According to derived from HSE06, and from the study of self-trapping (r2SCAN, with the carrier's self-interaction removed), with any spin-orbit correction, Zn(OH)F [Pnma] has a calculated band gap (including any spin-orbit correction) minus the self-trapped hole level depth of 3.13 eV. At the derived from HSE06, and from the study of self-trapping (r2SCAN+rVV10, with the carrier's self-interaction removed), with any spin-orbit correction level, Na3LiC4O8 [P1] shows a calculated band gap (including any spin-orbit correction) minus the self-trapped hole level depth of 1.71 eV. According to derived from HSE06, and from the study of self-trapping (r2SCAN, with the carrier's self-interaction removed), with any spin-orbit correction, BiYO4 [P2/c] has a calculated band gap (including any spin-orbit correction) minus the self-trapped hole level depth of 1.22 eV. At the derived from HSE06, and from the study of self-trapping (r2SCAN, with the carrier's self-interaction removed), with any spin-orbit correction level, Rb2MgSnO4 [I-4] shows a calculated band gap (including any spin-orbit correction) minus the self-trapped hole level depth of 2.41 eV. According to derived from HSE06, and from the study of self-trapping (r2SCAN+rVV10, with the carrier's self-interaction removed), with any spin-orbit correction, CsRbSH2Se [P2/c] has a calculated band gap (including any spin-orbit correction) minus the self-trapped hole level depth of 2.66 eV. According to derived from HSE06, and from the study of self-trapping (r2SCAN, with the carrier's self-interaction removed), with any spin-orbit correction, Cs2C2O4 [Pbam] has a calculated band gap (including any spin-orbit correction) minus the self-trapped hole level depth of 1.73 eV. According to derived from HSE06, and from the study of self-trapping (r2SCAN, with the carrier's self-interaction removed), with any spin-orbit correction, Ag3Y2LaF12 [P3] has a calculated band gap (including any spin-orbit correction) minus the self-trapped hole level depth of 1.17 eV. At the derived from HSE06, and from the study of self-trapping (r2SCAN, with the carrier's self-interaction removed), with any spin-orbit correction level, V3YO9 [C2/c] shows a calculated band gap (including any spin-orbit correction) minus the self-trapped hole level depth of 2.57 eV. At the derived from HSE06, and from the study of self-trapping (r2SCAN, with the carrier's self-interaction removed), with any spin-orbit correction level, Li2BaO4 [C2/c] shows a calculated band gap (including any spin-orbit correction) minus the self-trapped hole level depth of 2.05 eV. At the derived from HSE06, and from the study of self-trapping (r2SCAN, with the carrier's self-interaction removed), with any spin-orbit correction level, Ba2Sr3O(O2)4 [P1] shows a calculated band gap (including any spin-orbit correction) minus the self-trapped hole level depth of 2.14 eV. According to derived from HSE06, and from the study of self-trapping (r2SCAN, with the carrier's self-interaction removed), with any spin-orbit correction, Ca5V3O13 [P-6] has a calculated band gap (including any spin-orbit correction) minus the self-trapped hole level depth of 1.66 eV. According to derived from HSE06, and from the study of self-trapping (r2SCAN, with the carrier's self-interaction removed), with any spin-orbit correction, NH4AgZn2F6 [Pmn21] has a calculated band gap (including any spin-orbit correction) minus the self-trapped hole level depth of 0.72 eV.